Calculated properties

crystal  system  method  remark  result
fluorinated monoclinic ZrO2(-111), with 18.0 F per nm²  etch step *ZrF4 + *O + HF(g) + HF(g) → *ZrF4-F + *O-H + HF(g) (HF splitting its H-F bond over ZrF4 and O, with a second HF as the proton's relay), initial-state d(Zr–O) = 1.97, 1.99, 2.24 Å, d(Zr–F) = 2.02, 2.07, 2.16, 2.36 Å, 1.33 nm² surface cell  HSE06-D3(BJ)//r2SCAN+rVV10  not checked against measurements; a better way to the gas may need less; the surface is metastable, as it has a lower form  overall barrier (largest rise from any state to a later one, desorption included) 1.66 eV
α-cristobalite SiO2(101) at a hydroxyl coverage of 4.9 nm⁻² (one OH per silanol Si)  reaction O-GaEt2* + OH → O-GaEt(CH2CH2)* + H2O (hydrogen abstraction by a radical; following O-H* + GaEt3 → O-GaEt2* + C2H6; the grafted Ga is bonded to one O and one OH of the surface), calculated in a cell of 1.63 square nanometers  HSE06-D3(BJ)//r2SCAN+rVV10  not checked against measurements; no saddle was found  overall barrier (largest rise from any state to a later one, desorption included) 0.55 eV
N diffusion into the Mo(100) surface  1.3 nitrogen atoms nm⁻², surface to subsurface (depth ≤ 2.15 Å), most stable site in each region  rev-vdW-DF2  this method missed its lab check; run without spin, though it may be magnetic  overall barrier (without zero-point energy) 3.93 eV; zero-point correction to the barrier 0 eV; rate prefactor (300 °C) 5.2e+12 s⁻¹
pristine GaSb(110)  etch step *Ga + *SbH2 + HCl(g) → *Ga-Cl + SbH3(g) (HCl turning SbH2 into SbH3; once the site has reacted with 2 HCl), computational cell spanning 1.58 nm² in the surface plane  rev-vdW-DF2//r2SCAN+rVV10  not checked against measurements; a better way to the gas may need less; a higher saddle may lie on the way; the saddle covers only a later part of the step  overall barrier (largest rise from any state to a later one, desorption included) 1.12 eV
fluorinated β-phase Ga2O3(010) with 11.6 F per square nanometre  ligand transfer F* + AlH(CH3)2 → H* + AlF(CH3)2, which hands H to a top Ga atom (originally bonded to 3 F and 2 O), simulation cell with a 1.37 nm² cross-section parallel to the surface  RPBE//r2SCAN+rVV10  r2SCAN+rVV10 missed its lab check on barriers; a lower path may exist; a more strongly bound state lies off this path; the surface is metastable, as it has a lower form  overall barrier (largest rise from any state to a later one, desorption included) 0.48 eV
H diffusion into the Cu(100) surface  10.2 hydrogen adatoms per square nanometer (6 per cell), all left on the surface but the most weakly bound, which moves from its best surface site to its best buried site no deeper than 2.15 Å  BEEF-vdW on rescaled rev-vdW-DF2 geometries  not checked against measurements; metastable, as a structure with another adatom moved lies lower; a lower minimum on the outer side makes the barrier from there higher; the saddle leads to a state with another adatom moved  overall barrier (without zero-point energy) 0.20 eV
Cl in-diffusion at Si-terminated PtSi(011)  axes b < a < c, 1.3 Cl atoms/nm², from its most stable site on the surface to that 2.37 to 4.73 Å deep  r2SCAN+rVV10 on rescaled rev-vdW-DF2 geometries  not checked against measurements; the saddle leads to a state with a displaced host atom  overall barrier (without zero-point energy) 7.29 eV
H in-diffusion at Al/Ru-terminated RuAl(110)  initial state: most stable subsurface site down to 2.15 Å, final state: most stable site 2.15–4.3 Å deep, moving atom: the most weakly adsorbed of 8 H per cell (10.5 nm⁻²), others remain adsorbed  RPBE on rescaled rev-vdW-DF2 geometries  not checked against measurements  overall barrier (without zero-point energy) 0.14 eV
S in-diffusion at Si/Ti-terminated Ti5Si3(0001)  2.1 × 10¹⁴ S atoms/cm², migration from the most favorable site no deeper than 2.15 Å to the most favorable one 2.15–4.3 Å deep  BEEF-vdW on rescaled rev-vdW-DF2 geometries  not checked against measurements  overall barrier (without zero-point energy) 3.55 eV
(110) CuCl  ligand transfer Cl* + Sn(acac)2 → acac* + SnCl(acac), which hands acac to a top Cu atom (originally bonded to 3 Cl), simulation cell with a 1.60 nm² cross-section parallel to the surface  r2SCAN+rVV10  this method missed its lab check on barriers; a higher saddle may lie on the way; a lower path may exist; the product has a lower form; the saddle may be that of another motion; the whole slab distorted, so it may not be the real surface  overall barrier (largest rise from any state to a later one, desorption included) 2.25 eV
B diffusing outward at the Si-terminated (112) surface of WSi2 (tetragonal)  1.2 B/nm², subsurface (≤ 2.15 Å deep) → surface, most stable site of each  r2SCAN+rVV10 on rescaled rev-vdW-DF2 geometries  not checked against measurements  overall barrier (without zero-point energy) 0.86 eV
hydroxylated m-HfO2(-111) with 2.3 terminal and 2.3 bridging OH groups per nm²  reaction O-H* + (O)2Hf(NMe2)2* → (O)3Hf(NMe2)* + HNMe2 (later ligand exchange; following O-H* + Hf(NMe2)4 → O-Hf(NMe2)3* + HNMe2 and then O-H* + O-Hf(NMe2)3* → (O)2Hf(NMe2)2* + HNMe2; the grafted Hf is bonded to four O of the surface), cell cross-section 1.31 nm² parallel to the surface  ωB97M-V//r2SCAN+rVV10  r2SCAN+rVV10 missed its lab check on barriers; may be largely strain; the path ends above the lowest product, and the step's own rise may be far lower  overall barrier (largest rise from any state to a later one, desorption included) 2.09 eV
H-passivated Si(100)-(2×1), each dimer atom bonded to one H  reaction Si-H* + Mn(iPr-amd)2 → Si-Mn(iPr-amd)* + HiPr-amd (ligand exchange on a hydrogen-ended surface; iPr-amd = N,N'-diisopropylacetamidinato), cell cross-section 1.18 nm² parallel to the surface  r2SCAN+rVV10  not checked against measurements  overall barrier (largest rise from any state to a later one, desorption included) 1.61 eV
outward F diffusion at the C49-TiSi2(021) surface with Si termination  axes a < c < b, 1.2 F atoms/nm², from its most stable site 2.37 to 4.73 Å deep to that up to 2.37 Å deep  BEEF-vdW on rescaled rev-vdW-DF2 geometries  not checked against measurements; the real surface would probably be partly covered by its own adatoms; metastable, as a structure with a displaced host atom lies lower; a lower route may have been missed  overall barrier (without zero-point energy) 0.01 eV
Cl-covered Ru(10-10) (6.5 Cl atoms per nm² on the terrace)  etch step *RuO2 + *Cl → RuO2Cl(g) (the Ru is an adatom, and takes Cl from the terrace), simulation cell with a 0.92 nm² cross-section parallel to the surface  r2SCAN+rVV10  not checked against measurements; its electronic state is in doubt; r2SCAN+rVV10's magnetism here may be an artefact; the open-shell product is less sure  overall barrier (largest rise from any state to a later one, desorption included) 5.74 eV
LaF3(0001)  ligand transfer F* + Ga(CH3)3 → CH3* + GaF(CH3)2, which hands CH3 to a top La atom (originally bonded to 9 F), 1.33 nm² cell  r2SCAN+rVV10  this method missed its lab check on barriers; a higher saddle may lie on the way; a lower path may exist; the ligand ends on another atom  overall barrier (largest rise from any state to a later one, desorption included) 2.71 eV